First-principles data

Formula	Symmetry	measured	Functional	Direction-averaged hole mass mh (harmonic mean) [m₀]	Shear modulus (VRH average) [GPa]	Young's modulus (Voigt–Reuss–Hill average) [GPa]	Stiffness matrix element C11 [GPa]	Stiffness matrix element C12 [GPa]	Stiffness matrix element C13 [GPa]
rhombohedral Al1 O3 Sc1	R3c, no. 161	Al1 O3 Sc1 (perovskite, Pnma): shear modulus 140 GPa (isotropic aggregate)	r²SCAN	1.129	110.6	279.1	404.6	182.0	98.24